free-standing (101)-cut membrane of rutile-structured GeO2 (P42/mnm) comprising 6 cationic layers, 2×1 in-plane cell, uptake of 2 NH3 per face per 46 Å² by r²SCAN+rVV10 (remark: not checked against measurements) → surface energy (mean of both faces, relative to the crystal and free NH3 at 0 K) 0.79 J/m2, energy relative to the bulk rutile (P42/mnm) phase and free NH3 at 0 K 189.0 meV per cation, energy change from the bare film (per NH3 taken up, negative if favorable) -1.850 eV
a free-standing (112) film of 8 cation layers cut from tetragonal (P42/nmc) Hf0.5Zr0.5O2, indexed on a 3.6 × 3.6 × 5.2 Å cell, Hf and Zr in alternate planes, with 1 × (O replaced by 2 F) on each face per 37 Å² cell by r²SCAN on r²SCAN+rVV10 geometries (remark: not checked against measurements; it may have no barrier to the lower form; only metastable) → surface energy (mean of both faces, relative to the crystal and free HF and H2O at 0 K) 0.29 J/m2, energy relative to the bulk monoclinic (P21/c) phase and free HF and H2O at 0 K 197.7 meV per cation, magnitude of the difference between its faces' vacuum levels 0.22 eV
(110)-cut slab of alpha-PbO2-type TiO2 (Pbcn) with 4 cationic layers and vacuum on both sides, Miller indices referred to a 4.5 × 5.5 × 4.9 Å cell, 3 H2O adsorbed per 35 Å² surface cell on each side by PBEsol on r²SCAN+rVV10 geometries (remark: the same calculation in r2SCAN+rVV10 missed its lab check) → surface energy (mean of both faces, relative to the crystal and free H2O at 0 K) -0.45 J/m2, energy change from the bare film (per H2O taken up, negative if favorable) -1.071 eV
unsupported (210) nanosheet comprising 8 cationic layers of antipolar Pbca-ZrO2, Miller indices referred to a 10.1 × 5.3 × 5.1 Å cell, 6 H2O adsorbed per 74 Å² surface cell on each side by PBEsol on r²SCAN+rVV10 geometries (remark: the same calculation in r2SCAN+rVV10 missed its lab check) → surface energy (mean of both faces, relative to the crystal and free H2O at 0 K) -0.38 J/m2, energy change from the bare film (per H2O taken up, negative if favorable) -1.455 eV
Pt (space group Fm-3m, cubic), (301) slab, vicinal to (100), no surface reconstruction by RPBE on rescaled PBEsol geometries (remark: not checked against measurements) → surface energy 1.63 J/m2; vs observed: Pt (Fm-3m): mean surface energy = 2.28 J/m² (polycrystal)
Ni (space group Fm-3m), (132) surface, unreconstructed, vicinal to (111) by r²SCAN+rVV10 on rescaled PBEsol geometries (remark: not checked against measurements) → surface energy 2.89 J/m2; vs observed: Ni (Fm-3m): mean surface energy = 2.385 J/m² (high temperature, printed temperature unit doubtful)
slab model of the orthorhombic Pbcn HfO2 (011) surface (free-standing, 3 cation layers), orientation given in the axes of a 4.9 × 5.7 × 5.2 Å cell, both faces clean by r²SCAN on r²SCAN+rVV10 geometries (remark: not checked against measurements; it may have no barrier to the lower form; only metastable) → surface energy (mean of both faces) 2.00 J/m2, energy relative to the bulk monoclinic (P21/c) phase 1669.1 meV per cation, magnitude of the difference between its faces' vacuum levels 0.15 eV